First-principles data

When TaMoAs2 (#44) is calculated with DFT-PBEsol, the frequency of the lowest Γ-point optical mode (negative values denote imaginary frequencies) is 126.5 cm^-1, the electron-phonon coupling parameter is 0.303 and the average distance an electron travels between collisions at 300 K is 7.900 nm.
We ran DFT-HSE06 on Ca6Mg2O (#225) and found that its average DOS within approximately ±0.2 eV of the Fermi level is 0.523 states/eV per atom.
When Ir4PdPt3 (#139) is calculated with r2SCAN+rVV10, the mean atomic volume is 14.5 Å³/atom.
We ran DFT-r2SCAN on Mg3HgO4 (C2/m) and found that its mean atomic volume is 10.7 Å³/atom.
We ran M05 on BeZnTe2 (P3m1) and found that its calculated smallest valence-to-conduction band gap at the same k-point is 3.544 eV.
We ran WC on Zr2MoAu (#225) (lattice fixed to that of Ti2MoAu) and found that its average DOS within approximately ±0.2 eV of the Fermi level is 0.673 states/eV per atom and its average band velocity magnitude at EF is 4.645 10⁵ m/s.
When W2Al2S5O3 (#1) is calculated with DFT-PBEsol, the average DOS within approximately ±0.4 eV of the Fermi level is 0.317 states/eV per atom, the G_Hill is 52.42 GPa, the aggregate Young's modulus Y (VRH) is 136.5 GPa, the max. Γ phonon freq. (computed cell) is 821.6 cm^-1, the enthalpy of mixing ΔH_mix from the P21/c end members WAlO4 and WAlS4 is 93.29 meV per atom and the Poisson's ratio (Hill) is 0.302.
We ran HISS on CZTS (#121) and found that its calculated E_gap is 1.65 eV.